DFT results

r²SCAN gives trigonal BeCd₇S₆Se₂ [P3m1] a volume of 24.9 Å³ per atom.
GGA-PBEsol predicts that orthorhombic MnPt₃Co₂ intermetallic [Pmm2] has a volume of 13.3 Å³ per atom.